formula, case, functional, "distance from the Ta atom to its nearest neighbour, N (charge +4) [Å]", "distance from the Ta atom to its nearest neighbour, N (charge +3) [Å]", "distance from the Ta atom to its nearest neighbour, N (charge +2) [Å]", "distance from the Ta atom to its nearest neighbour, N (charge +1) [Å]", "distance from the Ta atom to its nearest neighbour, N (charge 0) [Å]", "distance from the Ta atom to its nearest neighbour, N (charge -1) [Å]"
β-Si3N4, Ta interstitial, DD-RSH-CAM, 2.23, 2.34, 2.37, 2.40, 2.43, 2.46